First-principles data

With r2SCAN+U, we obtain for MgScMoO$_{4}$ [Imma] (at 300 K) a cubic-to-harmonic force ratio in percent at classical thermal displacements of 16, a % of heat-carrying phonon scattering from 4ph processes of 3 and a tunnelling contribution as a percentage of thermal conductivity of 1.
Calculations on ZnSiTeO$_{6}$ [P$\bar{3}$1c] (at 300 K) with r²SCAN yield a cubic-to-harmonic force ratio in percent at classical thermal displacements of 11, a % of heat-carrying phonon scattering from 4ph processes of 12 and a tunnelling contribution as a percentage of thermal conductivity of 3.
Calculations on CaAl$_{12}$O$_{19}$ [P6$_{3}$mc] (at 600 K) with r²SCAN yield a cubic-to-harmonic force ratio in percent at classical thermal displacements of 16, a % of heat-carrying phonon scattering from 4ph processes of 15 and a tunnelling contribution as a percentage of thermal conductivity of 65.
Calculations on Sc$_{6}$WO$_{12}$ [R$\bar{3}$] (at 600 K) with r²SCAN yield a cubic-to-harmonic force ratio in percent at classical thermal displacements of 21, a % of heat-carrying phonon scattering from 4ph processes of 14 and a tunnelling contribution as a percentage of thermal conductivity of 34.
Calculations on PtSiSb [P2$_{1}$/c] (at 300 K) with r²SCAN yield a cubic-to-harmonic force ratio in percent at classical thermal displacements of 14, a % of heat-carrying phonon scattering from 4ph processes of 4 and a tunnelling contribution as a percentage of thermal conductivity of 0.00.
Calculations on LiMgPO4 [Pnma] (at 300 K) with r²SCAN yield a cubic-to-harmonic force ratio in percent at classical thermal displacements of 13, a % of heat-carrying phonon scattering from 4ph processes of 11 and a tunnelling contribution as a percentage of thermal conductivity of 10.
With r²SCAN, we obtain for BaCu(SeO$_{3}$)$_{2}$ [C2/c] (at 300 K) a cubic-to-harmonic force ratio in percent at classical thermal displacements of 17, a % of heat-carrying phonon scattering from 4ph processes of 24 and a tunnelling contribution as a percentage of thermal conductivity of 18.
Calculations on orthorhombic BaZn$_{2}$As$_{2}$ (at 300 K) with r²SCAN yield a cubic-to-harmonic force ratio in percent at classical thermal displacements of 22, a % of heat-carrying phonon scattering from 4ph processes of 6 and a tunnelling contribution as a percentage of thermal conductivity of 7.
Calculations on MgInGaF$_{6}$ [P312] (at 300 K) with r²SCAN yield a cubic-to-harmonic force ratio in percent at classical thermal displacements of 20, a % of heat-carrying phonon scattering from 4ph processes of 31 and a tunnelling contribution as a percentage of thermal conductivity of 27.
With r²SCAN, we obtain for sanbornite (BaSi$_{2}$O$_{5}$) (at 600 K) a cubic-to-harmonic force ratio in percent at classical thermal displacements of 20, a % of heat-carrying phonon scattering from 4ph processes of 22 and a tunnelling contribution as a percentage of thermal conductivity of 33.
Calculations on Zn$_{2}$SnO$_{4}$ [Cmmm] (at 600 K) with r²SCAN yield a cubic-to-harmonic force ratio in percent at classical thermal displacements of 24, a % of heat-carrying phonon scattering from 4ph processes of 22 and a tunnelling contribution as a percentage of thermal conductivity of 9.
With r2SCAN+rVV10, we obtain for AuPS$_{2}$ [Pm] (at 600 K) a cubic-to-harmonic force ratio in percent at classical thermal displacements of 24, a % of heat-carrying phonon scattering from 4ph processes of 23 and a tunnelling contribution as a percentage of thermal conductivity of 2.